Formula, Space group, System, Theory, Remark, Result
LiSr2RuO6, Fm-3m, "neutral Sr vacancy, 40-atom cell", LAK, -, density of states within about 0.4 eV of the Fermi level 0.401 states/eV per atom
NiV2S4 (nickel vanadium sulfide), C2/m, "(001) face, t_film = 15.6 Å", r²SCAN, -, surface energy 1.64 J/m²
Ta-Ru-Co compound Ta2RuCo5, Cmmm, -, r²SCAN, -, computed band gap 0.00 eV
Ru-Cu-Zn compound RuCuZn2, Fm-3m, "(110) face, t_film = 6.2 Å", HSE, -, computed band gap 0.00 eV
Fe-Rh-Cu compound Fe4Rh5Cu, P4/mmm, "(101) face, t_film = 11.7 Å", GGA-PBEsol, -, work function 4.28 eV
PtPdTe3S, -, "copper-for-platinum substitution in a sheet, on 1 of 4 sublattice sites", HSE, doubtful, work function 4.77 eV
Hf3TaNb3C7 (hafnium tantalum niobium carbide), Cm, "neutral carbon monovacancy (site 5 of 7), 42-atom host supercell", N12, -, density of states within about 0.4 eV of the Fermi level 0.279 states/eV per atom
Co-Ag-Al compound Co3Ag2Al3, C2, "neutral aluminum antisite on the silver site (next to 2 Ag, 5 Al and 5 Co), supercell size: 32 atoms, reference: pure elements", GGA-PBEsol, -, formation energy -0.98 eV
ZnTiO3 (zinc titanium oxide), Cmc21, -, GGA-PBEsol, without LO-TO splitting, highest zone-center phonon frequency 760 cm⁻¹
Hf-Co-Ag compound Hf4CoAg, P4/mmm, -, LDA, -, computed band gap 0.00 eV
Sn3PbSSe2Te, I4/mmm, -, GGA-PBEsol, -, volume 27.5 Å³ per atom
MnFeAs, F-43m, "(110) surface, 5.7 Å film", PBEsol+SOC, doubtful, work function 4.52 eV
ScInS2, -, "(11-20) film, about 7 Å thick (on the ordered crystal's own axes)", HSE, -, computed band gap 1.41 eV
CaLaZn, I4mm, -, r²SCAN, -, lattice constant a 3.662 Å; lattice constant c 13.70 Å; density 4.415 g/cm³; mean distance to the nearest neighbour 3.168 Å; shortest distance between two atoms 3.162 Å
Ag2PdF4 (silver palladium fluoride), P21/c, -, LDA, doubtful, hole mass (harmonic mean over directions) 1.751 m_e
Mg-La-Zn compound Mg2LaZn4, I4/mmm, "(100) face, t_film = 10.4 Å", r2SCAN+SOC, -, work function 4.16 eV
Ti-Mo-Co compound Ti3MoCo2, P4/mmm, "(101) face, t_film = 8.6 Å", LDA, -, density of states within about 0.2 eV of the Fermi level 1.117 states/eV per atom
Ag3SnSe4 (silver tin selenide), I-42m, "cadmium-for-silver substitution (site 2 of 2), on 1 of 12 sublattice sites", MACE-MPA-0 (machine-learned potential), -, substitution energy -1.37 eV
Y4BiAs2Se, P2/m, "neutral Y-on-Bi antisite, 32-atom cell", r²SCAN, -, mean outward shift of the defect site's first shell of neighbours 0.155 Å; largest shift of a host atom 0.175 Å
K4CdBr6 (potassium cadmium bromide), R-3c, "neutral bromine monovacancy, supercell size: 44 atoms, reference: pure elements", MACE-MPA-0 (machine-learned potential), -, formation energy 2.19 eV
Y-Cu-Ga compound Y3Cu2Ga7, C2/m, "neutral gallium monovacancy (7-fold site), 36-atom host supercell", r²SCAN, -, density of states within about 0.4 eV of the Fermi level 0.367 states/eV per atom
ZrInSb2 (zirconium indium antimonide), Amm2, -, GGA-PBEsol, without LO-TO splitting, highest zone-center phonon frequency 190 cm⁻¹
NbW3S7Te, P3m1, "nitrogen-for-sulfur substitution (site 4 of 7), on 1 of 21 sublattice sites", rVV10, -, density of states within about 0.4 eV of the Fermi level 0.352 states/eV per atom
Mg-Au-In compound Mg2AuIn, P4/mmm, "copper-for-magnesium substitution, on 1 of 16 sublattice sites", r²SCAN, -, density of states within about 0.4 eV of the Fermi level 0.318 states/eV per atom